optB88-vdW predicts that Pd substituting for Hf in rock-salt HfC (Fm-3m) (1 in 16) has a density of states within about 0.4 eV of the Fermi energy of 0.164 states/eV per atom.